At the PBEsol level, the (110) surface of Heusler FeCo2Ge (space group Fm-3m) (6.0 Å film) shows a magnetic moment of 1.23 μB per atom.

At the PW91 level, a (100) slab of TiMn2Sn (space group No. 40) (6.6 Å thick film) (remark: doubtful) shows a magnetic moment of 0.87 μB per atom.

According to PBE, a slab model of the (100) surface of YMnAl (roughly 10 angstroms thick, using the ordered phase's crystallographic axes, outermost aluminum atoms replaced by arsenic) has a magnetic moment of 0.80 μB per atom.

At the r2SCAN level, CoPt (space group No. 166) shows a magnetic moment of 1.13 μB per atom. As measured, CoPt (tetragonal, P4/mmm) has a saturation moment per atom of 1.18 μB (low temperature).

At the PBE level, the (110) surface of L10 NiPt (space group P4/mmm) (7.7 Å film) shows a magnetic moment of 0.51 μB per atom.

According to LDA (VWN), a (111) slab of L12 Pd3Fe (9.0 Å thick film) has a magnetic moment of 1.05 μB per atom.

At the PBEsol level, a (0001) slab of vanadium digermanide (VGe2) (space group No. 180) (8.8 Å thick film) shows a magnetic moment of 0.27 μB per atom.

According to PBEsol, the (001) surface of CrMnAlSb (space group P21) (9.9 Å film) has a magnetic moment of 1.20 μB per atom.

According to r2SCAN, a (100) slab of GdPd2P2 (space group No. 139) (4.1 Å thick film) has a magnetic moment of 1.41 μB per atom.

According to WC, a (0001) slab of Co3Ga (space group No. 194) (4.0 Å thick film) has a magnetic moment of 1.15 μB per atom.

According to PBE, the (110) surface of Ru2PtCoAl2 (space group P4mm) (8.2 Å film) has a magnetic moment of 0.39 μB per atom.

At the PBEsol level, Ti2MoWC2N2 (space group Pm) shows a magnetic moment of 0.08 μB per atom.

According to RPBE, a slab model of the (111) surface of cobalt (Co) (roughly 8 Å in thickness, outermost Co sites occupied by Pd) has a magnetic moment of 0.95 μB per atom.

At the PBE+D3(BJ) level, a two-dimensional crystal of VSn2S3Se3 (space group No. 8) (1-layer-thick film) shows a magnetic moment of 0.11 μB per atom.

At the PBE level, CrTiHfN3 (space group No. 44) shows a magnetic moment of 0.35 μB per atom.

According to PBEsol, a slab model of the (110) surface of VPtSi (thickness t ≈ 8 Å (ordered-cell indices)) has a magnetic moment of 0.31 μB per atom.

According to PBEsol, a (100) slab of Fe2Ni (space group No. 12) (12.3 Å thick film) has a magnetic moment of 1.89 μB per atom.

At the PBEsol level, Ti2FeCo (space group No. 123) shows a magnetic moment of 0.19 μB per atom.

At the WC level, a slab model of the (110) surface of NiFe (roughly 10 Å in thickness, outermost Fe sites occupied by Al) shows a magnetic moment of 1.04 μB per atom.

According to AM05, TiVO4 (space group No. 30) has a magnetic moment of 0.17 μB per atom.

According to PBEsol, a two-dimensional crystal of ScFeCl6 has a magnetic moment of 0.62 μB per atom.

At the rev-vdW-DF2 level, a two-dimensional crystal of NiTiO2Br2 (space group No. 25) (1-layer-thick film) shows a magnetic moment of 0.33 μB per atom.

According to PBE, MoTaV2O8 (space group No. 8) has a magnetic moment of 0.42 μB per atom.

At the BLYP level, a (100) slab of PdNi2 (space group No. 71) (5.3 Å thick film) shows a magnetic moment of 0.60 μB per atom.

According to PBEsol, a (10-10) slab of MnFe2 (space group No. 164) (10.2 Å thick film) has a magnetic moment of 1.87 μB per atom.

According to PBEsol, a (111) slab of europium(II) fluoride (EuF2) (space group No. 225) (6.6 Å thick film) has a magnetic moment of 2.33 μB per atom.

According to PBEsol, a (001) slab of Co3Ni2 (space group No. 12) (7.7 Å thick film) has a magnetic moment of 1.33 μB per atom.

According to WC, Fe7WNi2 (space group No. 38) has a magnetic moment of 1.54 μB per atom.

At the PBE level, a (100) slab of MnNbO4 (space group No. 119) (5.9 Å thick film) shows a magnetic moment of 0.67 μB per atom.

According to revPBE, a (001) slab of europium telluride (EuTe) (space group No. 225) (15.9 Å thick film) has a magnetic moment of 3.50 μB per atom.

According to PBEsol, a (010) slab of CoFe (space group No. 65) (11.9 Å thick film) has a magnetic moment of 2.22 μB per atom.

At the PBEsol level, GdY5 (space group No. 6) shows a magnetic moment of 1.33 μB per atom.